{"compound": "MgGaF5 (130) surface", "space_group": "C2221", "system": "outermost layer F, subsurface F and Ga", "method": "r²SCAN", "surface energy [J/m2]": 0.75}
{"compound": "Hf2Ge0.25Si0.75", "space_group": "I4/mcm", "system": "random alloy", "method": "r²SCAN", "⟨dNN(Hf–Ge)⟩ [Å]": 2.81, "⟨dNN(Hf–Si)⟩ [Å]": 2.80, "average first-neighbour Ge–Ge interatomic distance [Å]": 2.67, "⟨dNN(Ge–Si)⟩ [Å]": 2.62, "average first-neighbour Si–Si interatomic distance [Å]": 2.58}
{"compound": "monoclinic HfO2", "space_group": "P21/c", "system": "Al on Hf's site next to Sr on Hf's site", "method": "PBE0", "remark": "the host may rearrange around Al_Hf–Sr_Hf(0); the host may rearrange around Sr_Hf(0)", "Eb (Al_{Hf}× + Sr_{Hf}× -> (Al_{Hf}-Sr_{Hf})×, positive means attraction) [eV]": 1.59}
{"compound": "RuPS", "space_group": "P21/c", "system": "S monovacancy", "method": "DD-RSH-CAM", "(-/2-) double acceptor level above the valence band [eV]": 0.75, "(-/2-) double acceptor level below the conduction band [eV]": 0.29}
{"compound": "defect chalcopyrite zinc aluminum telluride", "system": "Te monovacancy, optimal growth conditions for forming the defect", "method": "r2SCAN+rVV10 with HSE06 band edges", "remark": "further charges may be stable", "formation energy (EF = Eg/2) [eV]": 1.95}
{"compound": "CH3O3PPb (10-10) surface", "space_group": "R-3", "system": "outermost layer H (out of H2O), subsurface H, HC (out of H3CPO), H, H, CO, O (out of HO), H2P (out of H2CP), Pb, O, HO (out of H2O) and CO", "method": "r2SCAN+rVV10", "perpendicular relaxation of the outermost hydrogen atoms away from the slab's central plane [Å]": -0.19}
{"compound": "Al4TiO8 (71-1) surface", "space_group": "C2/m", "system": "outermost layer Al4TiO8, subsurface Al4TiO8", "method": "r²SCAN", "energy of occupied surface states above the valence band maximum [eV]": 1.01, "isotropic surface stress f (tensile positive) [N/m]": -1.7}
{"compound": "B2 HoAu (110) surface", "system": "outermost layer HoAu, subsurface HoAu", "method": "r²SCAN", "surface energy [J/m2]": 1.10}
{"compound": "1T-NbTe2", "space_group": "P-3m1", "system": "(0001) surface, ending in Te over Nb", "method": "r2SCAN+rVV10", "surface energy [J/m2]": 0.20}
{"compound": "K2NaMoF6 (110) surface", "space_group": "Fm-3m", "system": "outermost layer 2 F, subsurface K2NaMoF2, from the bulk band edges", "method": "r2SCAN+U", "CBM depth below vacuum [eV]": 1.47}
{"compound": "diamond cubic silicon", "space_group": "Fd-3m", "system": "complex formed by B at a substitutional site and a Ni interstitial defect", "method": "HSE", "remark": "shallow levels aren't counted", "highest stable q [e]": 0, "most negative stable charge state [e]": -1}
{"compound": "orthorhombic carnegieite NaAlSiO4", "system": "Na monovacancy, 4a site at (0.02, 0.05, 0)", "method": "r2SCAN with HSE06 band edges", "remark": "further charges may be stable", "acceptor ionization energy (0/-) [eV]": 1.95, "(0/-) acceptor level below the conduction band [eV]": 4.57}
{"compound": "Cd2ZnO3", "space_group": "Imm2", "system": "Li incorporated on the Cd sublattice", "method": "HSE", "remark": "further charges may be stable", "acceptor ionization energy (0/-) [eV]": 0.25, "(0/-) acceptor level below the conduction band [eV]": 1.01}
{"compound": "SrAg2MnV2O8 (110) surface", "space_group": "C2/c", "system": "outermost layer O (out of AgVO2), subsurface O, AgO, V, AgVO (out of AgVO2) and O, from the bulk band edges", "method": "HSE", "CBM depth below vacuum [eV]": 4.29}
{"compound": "MgZn2N2", "space_group": "P-3m1", "system": "Al on Zn's site", "method": "r2SCAN with HSE06 band edges", "(+/0) donor level above the valence band [eV]": 1.45, "donor ionization energy (+/0) [eV]": 0.00}
{"compound": "epsilon-bismuth trioxide", "space_group": "Pccn", "system": "Li interstitial defect, optimal growth conditions for forming the defect", "method": "r2SCAN with HSE06 band edges", "formation energy (EF = Eg/2) [eV]": 0.19}
{"compound": "KBi2CuS4 (110) surface", "space_group": "Cmc21", "system": "outermost layer S, subsurface Bi, from the bulk band edges", "method": "r²SCAN", "VBM depth below vacuum [eV]": 4.35}
{"compound": "Al2BiSb (001) surface", "space_group": "I-42d", "system": "outermost layer a half-occupied layer of Al, subsurface BiSb, from the bulk band edges", "method": "r2SCAN+rVV10", "VBM depth below vacuum [eV]": 4.87}
{"compound": "WMo3 (111) surface", "space_group": "Fm-3m", "system": "outermost layer a half-occupied layer of Mo, subsurface Mo and W", "method": "r²SCAN", "surface energy [J/m2]": 3.42}
{"compound": "Rb2SbB3O8", "space_group": "P21/c", "system": "Si incorporated on the B sublattice, crystallographic site 4e at (0.1, 0.17, 0.71), synthesis conditions most favoring the defect", "method": "r2SCAN with HSE06 band edges", "remark": "further charges may be stable", "formation energy (EF = Eg/2) [eV]": 0.45}
{"compound": "ScCrN2 (11-26) surface", "space_group": "R-3m", "system": "outermost layer N, subsurface ScCr, from the bulk band edges", "method": "HSE", "VBM depth below vacuum [eV]": 4.98}
{"compound": "CaGaGe (10-10) surface", "space_group": "P63/mmc", "system": "outermost layer 0.5 Ca (out of 2 Ca), subsurface Ga (out of GaGe), Ge (out of GaGe), 1.5 Ca (out of 2 Ca) and GaGe", "method": "r²SCAN", "isotropic surface stress f (tensile positive) [N/m]": 1.2}
{"compound": "antifluorite lithium selenide (110) surface", "space_group": "Fm-3m", "system": "outermost layer Li2Se, subsurface Li2Se, from the bulk band edges", "method": "r²SCAN", "VBM depth below vacuum [eV]": 5.49}
{"compound": "MgTiIrAl", "space_group": "F-43m", "system": "Al vacancy", "method": "r2SCAN with HSE06 band edges", "acceptor ionization energy (0/-) [eV]": 0.01, "(0/-) acceptor level below the conduction band [eV]": 1.61, "(-/2-) double acceptor level above the valence band [eV]": 0.04, "(-/2-) double acceptor level below the conduction band [eV]": 1.58, "(2-/3-) triple acceptor level above the valence band [eV]": 0.10, "(2-/3-) triple acceptor level below the conduction band [eV]": 1.53}
{"compound": "vanadium fluorophosphate (111) surface", "space_group": "C2/c", "system": "outermost layer O (out of OF), subsurface PO, from the bulk band edges", "method": "HSE", "VBM depth below vacuum [eV]": 8.68}
{"compound": "Li2SnSe3", "space_group": "Cc", "system": "Se monovacancy, 4a site at (0.12, 0.1, 0.37)", "method": "r2SCAN+rVV10 with HSE06 band edges", "remark": "further charges may be stable", "zero-phonon line (ZPL) for electron capture at q = +1 [eV]": 1.77, "E_rel (e⁻ capture at q = +1) [eV]": 0.69, "⟨ħω⟩ (e⁻ capture, initial q = +1) [meV]": 22, "lower-bound Huang-Rhys factor for capture of an electron by the defect with charge +1": 31.2, "classical nonradiative multiphonon (NMP) barrier for electron capture in charge state +1 [eV]": 0.42, "peak photon energy emitted if electron capture by the +1 charge state is radiative [eV]": 1.07}
{"compound": "Cs2SiAs2 (110) surface", "space_group": "Ibam", "system": "outermost layer Cs, subsurface As, from the bulk band edges", "method": "r2SCAN+rVV10", "remark": "The ionisation energy lies outside the usual range, so it may be wrong", "CBM depth below vacuum [eV]": 0.20}
{"compound": "Ba4B2ON4", "space_group": "Cmce", "system": "(001) surface, ending in Ba over 2 N, from the bulk band edges", "method": "r²SCAN", "CBM depth below vacuum [eV]": 0.24}
{"compound": "In2AsP", "space_group": "I-42d", "system": "C incorporated on the P sublattice, optimal growth conditions for forming the defect", "method": "r2SCAN+rVV10 with HSE06 band edges", "formation energy (EF = Eg/2) [eV]": 2.47}
{"compound": "alpha-quartz-type boron arsenate", "system": "N incorporated on the O sublattice, Wyckoff 6c, x = 0.13, y = 0.72, z = 0.29", "method": "r2SCAN with HSE06 band edges", "N_unpaired (q = +1)": 2, "N_unpaired (q = 0)": 1, "N_unpaired (q = -1)": 0.00}
{"compound": "rhombohedral SbI3", "space_group": "R-3", "system": "Al on Sb's site", "method": "r2SCAN+rVV10 with HSE06 band edges", "remark": "further charges may be stable", "N_unpaired (q = 0)": 0.00, "N_unpaired (q = -1)": 1, "N_unpaired (q = -2)": 0.00}
{"compound": "ZnTa2O6", "space_group": "P42/mnm", "system": "(001) surface, ending in half a plane of ZnO2 over Ta, from the bulk band edges", "method": "r²SCAN", "CBM depth below vacuum [eV]": 3.61}